α-cristobalite SiO2(101) with 4.9 single silanols per nm², adsorbed product of the step O-H* + O-SiCl3* → (O)2SiCl2* + HCl (earlier: SiCl4 binds at O-H and loses Cl as HCl), coverage 0.61 per nm² by r2SCAN on r2SCAN+rVV10 geometries (remark: the product may have lower forms) → shift of the vacuum level by the adsorbate (relative to the adsorbate-free surface) 0.01 eV
bare TiN(100), one impact of a neutral 50 eV Ar atom, incident along the normal, aimed at a point 0.1 Å from the highest atom, which is N, on a line that passes 0.10 Å from N at the top and 0.10 Å from Ti 2.2 Å below the top, slab at 0 K, depths below the host's highest atom, negative above it by r2SCAN molecular dynamics (remark: one trajectory, not a mean) → kinetic energy of the slab (at 0.8 fs) 0.00 eV, kinetic energy of the slab (at 5 fs) 0.00 eV, kinetic energy of the slab (at 9.2 fs) 0.02 eV, kinetic energy of the slab (at 13.5 fs) 0.59 eV, kinetic energy of the slab (at 18.4 fs) 4.60 eV, kinetic energy of the slab (at 20.7 fs) 9.21 eV
TaC(100)-supported Al_2 cluster (bare support), putative global minimum, unreacted with the surface by r2SCAN+rVV10 (remark: this method missed its lab check) → binding energy per atom against isolated adatoms (positive if bound) 0.26 eV, energy to detach one atom as an isolated adatom 0.53 eV, energy per atom relative to the bulk metal 0.12 eV, binding energy per atom against free atoms (positive if bound) 3.62 eV
H transfer from adsorbed N$_{2}$H$_{4}$ to adsorbed acac, giving Hacac* + NH$_{2}$NH*, on Ir(100), Hacac: acetylacetone (enol), acac: acetylacetonate by harmonic transition-state theory on r2SCAN+rVV10//rev-vdW-DF2 (remark: the same calculation in rev-vdW-DF2 missed its lab check on barriers; the barrier may be too low, as DFT didn't follow the whole path) → log10 of the forward rate constant in s⁻¹ (200 °C, per site at unit coverages) 4.2, log10 of the forward rate constant in s⁻¹ (300 °C, per site at unit coverages) 5.8, log10 of the forward rate constant in s⁻¹ (400 °C, per site at unit coverages) 7.0, log10 of the backward rate constant in s⁻¹ (300 °C, per site at unit coverages) 3.8
the reaction SiH2Cl2* → SiH2Cl* + Cl* on Ru/Si-terminated CsCl-type RuSi(110) precovered with 14.4 Si per nm², 0.97 nm² cell by harmonic transition-state theory on r2SCAN+rVV10//rev-vdW-DF2 (remark: the same calculation in rev-vdW-DF2 missed its lab check on clean surfaces' barriers) → log10 of the forward rate constant in s⁻¹ (200 °C) 1.2, log10 of the forward rate constant in s⁻¹ (300 °C) 3.0, log10 of the forward rate constant in s⁻¹ (400 °C) 4.3, log10 of the reaction probability per collision from the gas (300 °C) -9.7
amorphous HfO$_{2}$ surface at a coverage of 6.7 OH per nm², Si atom (bonded to 4 I, and to 2 O of the surface) of intact adsorbed SiI4, θ = 0.84 nm⁻² by r2SCAN ΔSCF on r2SCAN+rVV10 geometries (remark: not checked against measurements; one small patch, and a learned potential made the glass; at best metastable, as a reacted form is lower) → core-level Si 2p3/2 binding-energy shift (relative to Si bonded to 4 I in gaseous SiI4) -1.78 eV, initial-state part of the Si 2p3/2 shift (relative to Si bonded to 4 I in gaseous SiI4) -0.90 eV, final-state (screening) part of the Si 2p3/2 shift (relative to Si bonded to 4 I in gaseous SiI4) -0.88 eV
amorphous mixed oxide of indium, gallium and zinc in the atomic proportions 1:2:1, O atom (bonded to 4 In; 2.93 Å from the defect) at an O vacancy with one H 3.9 Å away (charge -1; as H on metal; the missing O was bonded to 1 In, 2 Ga and 1 Zn; the metals nearest to the vacant site are Ga at 1.8 Å, In at 2.0 Å, In at 2.2 Å, Zn at 2.5 Å and In at 3.2 Å) by HSE06 on r2SCAN geometries (remark: such values missed their lab check; a learned potential made the glass; the structure isn't a minimum in HSE06; metals trap two of the electrons, and in HSE06 such forms are almost never as stable as charge +1) → quadrupole coupling C_Q of ¹⁷O 2.58 MHz
[Zn(C$_{7}$H$_{4}$O$_{3}$)(H$_{2}$O)$_{4}$] in water, octahedral, singlet, ligand bound by 1 carboxyl O and 1 phenolic O; ligand, in any protonation state: salicylate by ωB97M-V/SMD//B3LYP-D4 with no outer waters → intrinsic atomic orbital charge on Zn 1.56 e, intrinsic atomic orbital charge on the salicylate ligand -1.79 e, mean intrinsic atomic orbital charge per water ligand 0.06 e, intrinsic atomic orbital charge on the most positive H 0.430 e
Bi diffusion in bulk Cu by RPBE (remark: the same calculation in r2SCAN missed its lab check) → energy of the substitutional Bi above the most stable state of Bi there 0.00 eV, energy of the pair of substitutional Bi and a vacancy on Cu sites above the most stable state of Bi there 0.49 eV
CH$_{3}$-treated C dangling bond (Si3 back-bonded) near the SiO$_{2}$/4H-SiC interface on the polar faces, 0.9 Å from the SiO$_{2}$/4H-SiC(000-1) C-face interface (interface 2), on the 4H-SiC side by hybrid DFT (HSE06) (remark: one site in one model; shallow levels aren't counted; a lower structure may be missing; its depth differs with its charge) → stable charge across the gap of 4H-SiC 0.00 e
(2×1)-reconstructed Si$_{0.5}$Ge$_{0.5}$(100) surface with each dimer atom capped by a single hydrogen atom, reaction Si-H* + InMe3 → Si-InMe2* + CH4 (ligand exchange on a hydrogen-ended surface), 1.22 nm² surface cell by ωB97M-V//r2SCAN+rVV10 with a CCSD(T) cluster correction (remark: not checked against measurements; one random arrangement of the alloy) → activation barrier (from the adsorbed state) 1.32 eV, transition-state energy (relative to the separated reactants) 0.72 eV, reverse barrier (from the adsorbed products) 2.13 eV, overall barrier (largest rise from any state to a later one, desorption included) 1.32 eV
P42/nmc tetragonal Hf$_{0.5}$Zr$_{0.5}$O$_{2}$:(Ta,N), Ta on 12.5% of cation sites, N on 6.25% of anion sites, zero pressure, one Hf$_{14}$Zr$_{14}$Ta$_{4}$O$_{60}$N$_{4}$ SQS by r2SCAN+rVV10 (remark: not checked against measurements; the tetragonal cell is distorted, and is tetragonal only on average; the atoms moved further after the cell was relaxed, which leaves some stress) → mean optical permittivity 5.21
amorphous In-Ga oxide (In:Ga = 1:2), O atom (neighbours Ga at 1.86 Å (which has 4 O), Ga at 1.89 Å (4 O), In at 2.17 Å (6 O)), defect-free, quenched sample 7, 1 eV broadening, energy scale calibrated to ZnO's measured peak by r2SCAN with half a core hole (remark: such values missed their lab check; a learned potential made the glass) → onset of the O K-edge absorption (where the cross-section reaches 0.25 Mb) 532.66 eV, centroid of the O K-edge absorption (over 528 to 548 eV) 539.02 eV, peak energy of the O K-edge absorption (1st of 2 peaks) 534.8 eV, peak energy of the O K-edge absorption (2nd of 2 peaks) 539.3 eV
diamond-cubic Ge (space group Fd-3m), interstitial Ti, at the measured lattice, charge +1, spin 3/2, about Td symmetry, nucleus: Ge with 4 Ge at 2.43 to 2.52 Å and 1 Ti at 2.57 Å, 2.57 Å from the atom with the most spin, mean of 4 alike by r2SCAN on HSE06 geometries (remark: the isotropic part lacks core polarization) → isotropic ⁷³Ge hyperfine coupling a 3.19 MHz, axial ⁷³Ge hyperfine coupling b (A∥ = a + 2b) -0.35 MHz
GaN, Be–As complex (Be$_{\mathrm{i}}$–As$_{\mathrm{N}}$), charge +2, Cs symmetry, local vibrational mode: the 3rd highest of 7, mostly of atoms other than the defect's Be, in a phonon gap by DFT (r2SCAN) (remark: its lab check passed, but had no case like this) → harmonic wavenumber 504 cm-1
amorphous mixed oxide of indium, gallium and zinc in the atomic proportions 5:1:6, In atom (bonded to 6 O; 3.03 Å from the defect) at an O vacancy with one H 3.7 Å away (charge -1; as H on metal; the missing O was bonded to 2 In and 2 Zn; the metals nearest to the vacant site are Zn at 1.8 Å, In at 2.0 Å, Zn at 2.3 Å, In at 2.7 Å and In at 3.4 Å) by DFT (r2SCAN) (remark: not checked against measurements; a learned potential made the glass; it may ionize in a larger cell; metals trap two of the electrons, and in HSE06 such forms are almost never as stable as charge +1; without the cell's charged background, about 0.2 eV higher per unit of positive charge; with the core hole its sign may differ) → initial-state In 1s binding-energy shift (relative to its element's mean in the defect-free film) 0.18 eV, initial-state In 1s binding-energy shift (relative to the same atom without the defect) 0.01 eV